We ran PBE0-D3(BJ)//ωB97X-D3(BJ) on the gas-phase ion-pair formation e⁻ + SiF2(NHMe) → SiF(NHMe)⁺ + F⁻ + e⁻ (remark: not checked against measurements) and found that its thermochemical threshold energy at 0 K is 10.19 eV. We ran PBE0-D3(BJ)//ωB97X-D3(BJ) on the gas-phase dissociative electron attachment e⁻ + dmbd → CH3CCH2⁻ + CH3CCH2 (parent molecule: 2,3-dimethyl-1,3-butadiene) (remark: not checked against measurements) and found that its thermochemical threshold energy at 0 K is 4.01 eV. We ran r²SCAN-D4//ωB97X-D3(BJ) on the gas-phase DEA reaction NbO(OH)3 + e⁻ → Nb(OH)3⁻ + O (remark: not checked against measurements) and found that its thermochemical threshold energy at 0 K is 7.69 eV. When electron-impact ion-pair formation from gas-phase GaHCl2 giving GaHCl⁺ and Cl⁻ is calculated with B2GP-PLYP-D3(BJ)//ωB97X-D3(BJ) (remark: not checked against measurements), the thermochemical threshold energy at 0 K is 8.30 eV. When the gas-phase electron–MoO2ClBr collision process yielding the MoO2Br⁺ fragment ion, a neutral Cl atom and 2 free electrons is calculated with B2GP-PLYP-D3(BJ)//ωB97X-D3(BJ) (remark: not checked against measurements), the thermochemical threshold energy at 0 K is 13.28 eV. When the gas-phase dissociative electron attachment e⁻ + BBrI2 → BBrI + I⁻ is calculated with PBE0-D3(BJ)//ωB97X-D3(BJ) (remark: not checked against measurements), the thermochemical threshold energy at 0 K is 0.39 eV. We ran PBE0-D3(BJ)//ωB97X-D3(BJ) on the gas-phase DEA reaction ZrF3(OH) + e⁻ → ZrF2(OH)⁻ + F (remark: not checked against measurements) and found that its thermochemical threshold energy at 0 K is 5.92 eV. We ran r²SCAN-D4//ωB97X-D3(BJ) on dissociative electron capture by CH2=CHCN in the gas phase to give CHCHCN⁻ and atomic hydrogen (parent molecule: acrylonitrile) (remark: not checked against measurements) and found that its thermochemical threshold energy at 0 K is 2.87 eV. We ran PBE0-D3(BJ)//ωB97X-D3(BJ) on the gas-phase DEA reaction SiHClI + e⁻ → SiClI + H⁻ (remark: not checked against measurements) and found that its thermochemical threshold energy at 0 K is 1.53 eV. When the Co⁺ + SiCl3⁻ ion-pair channel in electron collisions with gas-phase Co(SiCl3) is calculated with r²SCAN-D4//ωB97X-D3(BJ) (remark: not checked against measurements), the thermochemical threshold energy at 0 K is 7.86 eV. We ran CCSD(T)//ωB97X-D3(BJ) on the gas-phase DEA reaction SiH3F + e⁻ → SiH2F⁻ + H (remark: not checked against measurements) and found that its thermochemical threshold energy at 0 K is 2.55 eV. When the gas-phase dissociative electron attachment e⁻ + Mo(NtBu)Cl2 → MoCl2⁻ + NtBu is calculated with ωB97M-V//ωB97X-D3(BJ) (remark: not checked against measurements), the thermochemical threshold energy at 0 K is 2.43 eV.